Computed values

Q: What does DFT-PBEsol give for the (100) surface of RhGa3 (space group P42/mnm) (16.2 Å film)?
A: The surface energy is 1.54 J/m2.

Task: estimate the DFT-r2SCAN result for a neutral silicon vacancy (next to 4 Si) in Ge3Si5 (space group P-4m2) (32 atoms per supercell).
Answer: calculated gap between filled and empty levels 0.000 eV